DFT results

Formula, Space group, Functional, Extinction ratio of the wire-grid polarizer at 193 nm [dB], Transmittance of the wire-grid polarizer at 193 nm [%]
cubic Ba2NiUO6, "Fm-3m, cubic", "Meep, on r2SCAN+U with the gap of HSE06", 21.2, 36
monoclinic Sc3Bi2Te, "C2/m, monoclinic", "Meep, on r2SCAN", 19.1, 28
rhombohedral Al4C3, -, "Meep, on r2SCAN with the gap of HSE06", 29.6, 29
monoclinic Cu3Au7, "C2/m, monoclinic", "Meep, on r2SCAN", 16.9, 26
HfCuAu, P4/nmm, "Meep, on r2SCAN", 19.5, 31